{"formula": "baddeleyite-type hafnia", "case": "N-for-O substitution complexed with a Ba-for-Hf substitution, charge -1, on the O site with 3 Hf at 2.04 to 2.14 Å, atom: Hf with 6 O at 1.99 to 2.79 Å and 1 N at 2.06 Å, 2.1 Å from the defect", "xc": "DFT-r2SCAN", "ground-state Bader charge of Hf [e]": 2.55, "change in Hf Bader charge relative to the perfect crystal [e]": -0.10}